Simulation summary

## ferroelectric orthorhombic HfO2, point defect C_O, 4-fold Hf-coordinated O site, mean distance 2.18 Å, total magnetic moment 1 μB for q = +3 and 0 μB for q = +2
HISS results
remark: it has rearranged away from the named sites; such values missed their lab check
vertical transition energy for radiative electron capture, initial charge state +3: 2.16 eV
vertical excitation energy from the defect level to the CBM, initial charge state +2: 4.71 eV
vertical emission energy for recombination of a valence band hole with the defect in charge state +2: 2.26 eV
vertical hole photoionization energy of the defect in charge state +3: 4.81 eV

## beta-Ga2O3 (C2/m), Mg on Ga's site next to a vacancy of Ga, on the Ga site with 4 O neighbours at a mean 1.84 Å and the Ga site with 6 O neighbours at a mean 2.00 Å, net spin 2 μB at charge -2 and 1 μB at charge -3, in a metastable form at charge -3
HISS results
remark: the pair isn't bound at some charges; its two charges lie on unlike sites; such values missed their lab check
vertical transition energy for radiative electron capture, initial charge state -2: 0.65 eV
vertical excitation energy from the defect level to the CBM, initial charge state -3: 3.48 eV